Within rev-vdW-DF2, an ordered monolayer of the thiol C2H6S (R-SH → RS* + ½ H2, R = ethyl) on bare Rh(111) (4.6 molecules per nm², 2 per cell) is found to have a mean count of surface attachment bonds of 2.5 per molecule and a bond length ⟨r(S_mol–Rh_surf)⟩ of 2.38 Å.

Within TASK on r2SCAN geometries, Si3Ge (P-4m2) with Tl on 1.04% of the Si sites (3.8×10²⁰ cm⁻³) (ordered alloy, periodic array of neutral dopants, site beside 2 Si and 2 Ge, at the undoped r2SCAN lattice, site symmetry mm2, no spin-orbit coupling) (remark: the same calculation in HSE06 missed its lab check; another form is close in energy, and other methods may prefer it) is found to have a theoretical bandgap shift upon doping, measured between the host-like band edges of -0.145 eV.

Al(C$_2$H$_5$)$_3$ on Al/Sc-terminated Al$_3$Sc(111) with 5.2 preadsorbed C$_2$H$_5$ per nm² (lateral cell area: 1.16 nm²) was studied in rev-vdW-DF2, where its largest Al-C bond length inside the adsorbate equals 1.99 Å and its C–C bond distance in the adsorbate equals 1.54 Å.

Within r2SCAN ΔSCF, a defect pair of a substitutional Ga dopant and a substitutional C dopant ($\mathrm{Ga_{Ge}}$–$\mathrm{C_{Ge}}$) in alpha-Ge (at the measured lattice, charge -1, atom: Ge with 1 C at 2.07 Å and 3 Ge at 2.49 to 2.51 Å, 2.1 Å from the defect) (remark: such values missed their lab check; one k-point can split like atoms by about 0.3 eV) is found to have a Ge 2p core-level binding energy shift from the defect-free crystal of 0.12 eV, an initial-state component of the germanium 2p XPS chemical shift, referenced to the defect-free host of 0.05 eV and a final-state term of the Ge 2p CLS (referenced to the defect-free bulk) of 0.07 eV.

A gain peak (mostly the O-H stretch of weakly hydrogen-bonded OH bonded to Si) in the infrared difference spectrum (after less before, reacting groups only, field normal to the surface, 20 cm-1 line width) of the step O-H* + O-Si(nPr)Cl2* → (O)2Si(nPr)Cl* + HCl (earlier: Si(nPr)Cl3 binds at O-H and loses Cl as HCl) on amorphous SiO$_2$ with 4.1 OH/nm² (A$_{cell}$ = 1.5 nm²) was studied in r2SCAN+rVV10 (remark: not checked against measurements; one small patch, and a learned potential made the glass; the product may have lower forms), where its IR band strength gained per cell, quoted for a single line with the same peak height equals 68 km/mol.

Within DFT-r2SCAN, Cr on Al's site in Ti2AlC (P63/mmc) (remark: not checked against measurements) is found to have a solution energy of Cr relative to bulk Cr and bulk Al of 1.91 eV.

Within rev-vdW-DF2, MoH2Cp2 adsorbed on Si-terminated tetragonal MoSi2(112) precovered with 3.6 N(CH3)2 per nm² (lateral cell area: 1.65 nm²) (remark: this method missed its lab check on clean surfaces; an adsorbed state may be short-lived; it binds differently on the clean surface) is found to have a shift in adsorption energy vs. the clean surface (positive if weaker) of 0.86 eV.

Within r2SCAN + Kubo-Greenwood on PBEsol geometries, Co$_2$Si (amorphous) (melt-quenched, FM starting moments, ions held fixed, spin-resolved conductivities summed) (remark: the same calculation in PBEsol missed its lab check on glasses; spin mixing could raise it; this functional tends to overestimate metals' moments; a learned potential made the glass) is found to have a ρ(T → 0) of 180 μΩ·cm.

Within r2SCAN+rVV10, a surface O atom (bonded to H, and to Si of the adsorbate; donating an H bond to O; 1.4 Å above the adsorbate-free surface's top heavy atom) beside reacted SiF2 (turned into F2HOSi (with OH from the slab, on Si)) on dimerized Si(100) (2×1) fully covered by OH/H pairs, one per dimer, with the OH groups in line along one side of the row (surface concentration Γ = 0.85 nm⁻²) (remark: the surface is metastable, as it has a lower form; other products may be lower) is found to have an O-H bond distance of 0.97 Å, a r(O_surf–Si_ads) of 1.61 Å and a d(H···O) of the donated H-bond of 1.86 Å.

an isolated Pt adatom on strained Cu(111) (in-plane ε$_{xx}$ = ε$_{yy}$ = −1.5%) was studied in DFT-PBEsol (remark: the same calculation in r2SCAN+rVV10 missed its lab check on metal adatoms), where its adatom binding energy relative to the free atom (negative = bound) equals -4.900 eV.

Within RPBE//r2SCAN+rVV10, the removal of one surface atom as H2O(g) on restructured bare (001) surface of monoclinic ZrO$_2$ following uptake of 5.6 HF per nm² (A = 1.07 nm² per surface cell) (remark: not checked against measurements; a rebuilt layer, which a real surface needn't reach; an upper bound) is found to have a minimum removal energy over the sites sampled, any ligands coming from the surface of 0.59 eV.

A Zn atom (bonded to 4 O; 3.11 Å from the defect) at an O vacancy (charge 0; the missing O was bonded to 2 In and 1 Ga; nearest metals In at 1.3 Å, In at 1.9 Å, Ga at 2.6 Å, Zn at 3.1 Å and In at 3.9 Å) in amorphous mixed oxide of indium, gallium and zinc in the atomic proportions 4:1:1 was studied in DFT-r2SCAN (remark: such values missed their lab check; a learned potential made the glass), where its C_Q (e²qQ/h) of ⁶⁷Zn equals -28.5 MHz and its quadrupolar asymmetry parameter η$_Q$ equals 0.41.

the cleavage by aqueous H$_3$PO$_4$ of the Mo–N bond in a MoO$_2$(OH)-NHMoO$_2$OH cluster modeling the oxidized surface of molybdenum nitride (alternative path (not the lowest found) with the incoming ligand adding to the metal first, 3 extra explicit waters, 1 M etchant) was studied in ωB97M-V/C-PCM//B3LYP-D4 (remark: this method missed its lab check; rough, as a constrained structure stands in for a saddle; the metal has fewer neighbors than in many solids, so may react far more easily than its film; the metal may hold too few waters; ωB97M-V's barriers on metals are below measured ones; forms with a further bridge, which can be much lower, were left out), where its Gibbs free energy barrier at 25 °C (largest rise from the reactants or any preceding minimum) equals 33.5 kJ/mol.

Within r2SCAN+rVV10, the reaction O-H* + W(NtBu)2(NMe2)2 → O-W(NtBu)2(NMe2)* + HNMe2 (first ligand exchange) on amorphous InGaZnO4 with 6.9 OH per nm² (1.16 nm² cell) (remark: this method missed its lab check on barriers; crowded by its periodic images; one patch of a glass that a learned potential made) is found to have a barrier height ΔE‡ referenced to the adsorbed reactant state of 0.27 eV, a relative energy of the TS (separated reactants = 0) of -1.24 eV and an activation barrier for the reverse reaction, starting from the adsorbed products of 0.65 eV.

Within harmonic transition-state theory on rev-vdW-DF2, the surface step H$_2$O* + I* ⟶ HI* + OH* on Ni$_2$Al$_3$(10-11) terminated by Al (remark: this method missed its lab check on barriers) is found to have a log₁₀(k_−1/s⁻¹), reverse step, per site with θ = 1 for each reacting adsorbate, T = 300 °C of 11.7.

H diffusing interstitially in Nb$_4$N$_3$ (#139) (highest-energy transition state of (001) in-plane migration, H neighboring 1 N) was studied in DFT-r2SCAN, where its vibrational quantum of H for the lower of two modes orthogonal to the reaction coordinate (rigid host) equals 195 meV and its energy ħω of the higher of the two H modes transverse to the diffusion path (frozen lattice) equals 352 meV.

an O vacancy near the interface of SiO2 on Si0.75Ge0.25(001) strained to Si (5.7 Å into the amorphous SiO2 from interface 1, total charge 0, reaction: Si-Si + a free H atom → Si• + H-Si, or a bridge of H) was studied in RPBE + transition-state theory with a kT/h prefactor (remark: one path at one site in one model; not checked against measurements), where its base-10 logarithm of the reverse rate constant (s⁻¹) including zero-point energy at 125 °C equals 1.1 and its base-10 logarithm of the reverse rate constant (s⁻¹) including zero-point energy at 400 °C equals 6.2.

AB-type thermal ALD of Mo on Mo(111) (A = Mo(CH2CHCH2)Cp(CO)2, B = H$_2$O) (doses: 10 Pa for 2 s then 100 Pa for 10 s, with 5 s purges) was studied in a mean-field microkinetic model on optB88-vdW//rev-vdW-DF2 (worse than guessing on published processes) (remark: this model missed its lab check; the precursor already loosens a ligand as it lands; the model has no sink for the precursor's carbon, so any that stays limits growth; saturation is unsure, as dense layers rebuild the surface), where its onset temperature of the ALD window in a scan from 50 to 400 °C equals 325 °C.

tetragonal (P42/nmc) HfO2 with Mg on 6.25% of the cation sites and compensating vacancies on 3.12% of the O sites (clamped to the polar phase's (111) plane at -2% biaxial strain, in its own lowest orientation, one quasi-random Hf30Mg2O62 cell) was studied in r2SCAN+rVV10 (remark: the tetragonal cell is distorted, and is tetragonal only on average), where its effective coordination number of Mg equals 4.9, its mean interatomic distance from Mg to its bonded neighbors equals 2.065 Å, its effective coordination number of Hf equals 6.4, its mean interatomic distance from Hf to its bonded neighbors equals 2.121 Å, its effective coordination number of O equals 3.3 and its mean interatomic distance from O to its bonded neighbors equals 2.119 Å.

The reaction Ge-Ge + HCl → Ge-Cl + H-Ge of one molecule with one Ge-Ge bond in amorphous GeSe (at one 2.59 Å bond picked for a low product, with the attacked Ge bonded to 2 Se and 1 Ge, and the leaving Ge to 3 Se and 1 Ge at angles of 107°, 116° and 122° to the bond, in the product) was studied in r2SCAN+rVV10 (remark: a learned potential made the glass; the molecule splits at another bond first), where its Bader charge on Ge at the site of attack equals 0.82 e, its partial charge (Bader) on the leaving Ge equals 1.07 e, its Bader charge q of the Cl from the incoming molecule equals -0.60 e and its QTAIM charge of the transferred H atom equals -0.28 e.

Within r2SCAN-D4//ωB97X-D3(BJ), the reactant complex of the gas-phase reaction Rh(Me-amd)(CO) + PH$_3$ → RhH(Me-amd)(PH$_2$)(CO) (oxidative addition) (singlet; Me-amd: N,N'-dimethylacetamidinate) (remark: not checked against measurements) is found to have an enthalpy at 298 K with respect to the infinitely separated reactants of -195.1 kJ/mol.

Within harmonic transition-state theory on RPBE//rev-vdW-DF2, the reaction Hf(CH3O)(MeCp)2(NH)* → Hf(CH3O)(MeCp)2N* + H* on Hf/N-terminated HfN(100) is found to have a log10 k$_f$(200 °C) in s⁻¹ of 3.2, a log10 k$_f$(300 °C) in s⁻¹ of 4.8, a log10 k$_f$(400 °C) in s⁻¹ of 5.9 and a log₁₀(k_−1/s⁻¹), reverse step, per site with θ = 1 for each reacting adsorbate, T = 300 °C of -1.1.

A Si interstitial ($\mathrm{Si_{i}}$) in LaSi$_2$ (#141) was studied in r2SCAN + transition-state theory with r2SCAN vibrations (remark: this method missed its lab check on diffusion in compounds; a lower path may exist), where its log10 D$_{defect}$ (cm²/s) at 300 °C, in-plane (⊥ c) equals -7.2.

The reaction N-H* + SnCl4 → N-SnCl3* + HCl (first ligand exchange) on β-Si$_3$N$_4$(0001) terminated with 6.0 NH$_2$ and 6.0 NH groups per nm² (lateral cell size 1.50 nm²) was studied in HSE06-D3(BJ)//r2SCAN+rVV10 (remark: r2SCAN+rVV10 missed its lab check on barriers), where its barrier height ΔE‡ referenced to the adsorbed reactant state equals 1.23 eV, its relative energy of the TS (separated reactants = 0) equals -0.09 eV, its activation barrier for the reverse reaction, starting from the adsorbed products equals 0.06 eV and its overall barrier E$_b$ (biggest climb from any state to a downstream state, up to and including desorption) equals 1.30 eV.